Simulation summary

Task: estimate the r2SCAN with semicore states result for an O atom (bonded to 2 In and 1 Zn at 2.00 to 2.09 Å) in underdense amorphous InGaZnO4 of density 4.75 g/cm³ (defect-free, quenched sample 6) (remark: such values missed their lab check; a learned potential made the glass).
Answer: ¹⁷O quadrupolar coupling constant C_Q 4.75 MHz

Task: estimate the HSE06 on r2SCAN geometries result for an O atom (bonded to 1 In, 1 Ga and 2 Zn; 2.83 Å from the defect) at interstitial H (charge +1; as a hydroxyl; nearest metals Zn at 2.3 Å, Zn at 2.3 Å, Zn at 2.5 Å, In at 2.6 Å and In at 2.7 Å) in amorphous multicomponent oxide with In, Ga and Zn cations in a mole ratio of 3:1:2 (remark: such values missed their lab check; a learned potential made the glass).
Answer: ¹⁷O quadrupolar coupling constant C_Q -3.54 MHz